Simulation summary

When the (10-14) surface of BaB2O4 (R3c) is calculated with r2SCAN meta-GGA, the specific surface energy is 0.45 J m-2. We ran r2SCAN meta-GGA on FeBeSi$_2$ (311) (Fm$\bar{3}$m) (no spin) (remark: perhaps lowered by a distortion) and found that its specific surface energy is 0.20 J m-2. When Tl$_4$Sb$_4$TeS$_7$ (12$\bar{3}$2) (R3m) is calculated with r²SCAN+rVV10, the specific surface energy is 0.31 J m-2. When the (100) surface plane of lautite (CuAsS) (Pnma) is calculated with r2SCAN meta-GGA, the specific surface energy is 0.46 J m-2.